| formula | symmetry | system | method | magnetic moment per atom [Bohr magnetons per atom] |
|---|---|---|---|---|
| TaOsAgO6 | P312 | +2% biaxial strain in the (0001) plane, other dimensions held | r2SCAN | 0.22 |